DFT results

When FePtGe2 (space group P21) (-2.4% biaxial strain in the (001) plane) is calculated with PET-OMat-S (machine-learned potential), the E<sub>strained</sub> − E<sub>unstrained</sub> is 5.713 meV per atom and the average in-plane normal stress (+ tensile, − compressive) is -2.858 GPa.
We ran PET-OMat-S+D3(BJ) (machine-learned potential) on trigonal Zn<sub>2</sub>SeTe (space group P3m1, trigonal) ((0001) in-plane biaxial strain of +2%) and found that its E<sub>strained</sub> − E<sub>unstrained</sub> is 7.061 meV per atom and its average in-plane normal stress (+ tensile, − compressive) is 2.135 GPa.
We ran PBE on rhombohedral perovskite AlLaO<sub>3</sub> ((0001) in-plane biaxial strain of +0.8%) and found that its E<sub>strained</sub> − E<sub>unstrained</sub> is 1.643 meV per atom and its average in-plane normal stress (+ tensile, − compressive) is 3.221 GPa.
When a sheet of As2Se3 (+1.2% uniaxial strain along a shortest lattice vector) is calculated with PBEsol, the E<sub>strained</sub> − E<sub>unstrained</sub> is 0.881 meV per atom and the uniaxial stress (tension positive) is 0.715 N/m.
We ran MACE-MPA-0+D3(BJ) (machine-learned potential) on rhombohedral In$_2$GaAlO$_6$ (space group R3) ([11-20] axis strained uniaxially by +1.5%) and found that its E<sub>strained</sub> − E<sub>unstrained</sub> is 1.849 meV per atom and its uniaxial stress (tension positive) is 3.688 GPa.
We ran r2SCAN on cubic SnK<sub>2</sub>Cl<sub>6</sub> (space group Fm-3m, cubic) (uniaxial [111] strain of +2%, laterally clamped) and found that its E<sub>strained</sub> − E<sub>unstrained</sub> is 0.637 meV per atom and its uniaxial stress (tension positive) is 0.562 GPa.
We ran r2SCAN on pyrochlore TaAgO<sub>3</sub> (space group Fd-3m, cubic) ((110) in-plane biaxial strain of -1.2%) and found that its E<sub>strained</sub> − E<sub>unstrained</sub> is 3.339 meV per atom and its average in-plane normal stress (+ tensile, − compressive) is -3.167 GPa.
We ran PET-OMat-S (machine-learned potential) on monoclinic TiZrO<sub>4</sub> (space group C2/m, monoclinic) ((010) in-plane biaxial strain of +0.75%) and found that its E<sub>strained</sub> − E<sub>unstrained</sub> is 1.375 meV per atom and its average in-plane normal stress (+ tensile, − compressive) is 2.136 GPa.
We ran MACE-MPA-0 (machine-learned potential) on orthorhombic NiPtGeSi (space group Pmn2<sub>1</sub>, orthorhombic) (+3% [010] uniaxial strain) and found that its E<sub>strained</sub> − E<sub>unstrained</sub> is 3.888 meV per atom and its uniaxial stress (tension positive) is 2.841 GPa.
We ran PBEsol on trigonal TiSiC<sub>2</sub> (space group P3m1, trigonal) ((0001) in-plane biaxial strain of +2%) and found that its E<sub>strained</sub> − E<sub>unstrained</sub> is 10.51 meV per atom and its average in-plane normal stress (+ tensile, − compressive) is 7.101 GPa.
We ran PET-OMat-S+D3(BJ) (machine-learned potential) on 2H-WSe<sub>2</sub> ((0001) in-plane biaxial strain of -1.2%) and found that its E<sub>strained</sub> − E<sub>unstrained</sub> is 4.088 meV per atom and its average in-plane normal stress (+ tensile, − compressive) is -2.783 GPa.
We ran PBEsol on rhombohedral VCu<sub>3</sub>SeS<sub>3</sub> (space group R3m, rhombohedral) ((0001) in-plane biaxial strain of +0.75%) and found that its E<sub>strained</sub> − E<sub>unstrained</sub> is 0.385 meV per atom and its average in-plane normal stress (+ tensile, − compressive) is 0.563 GPa.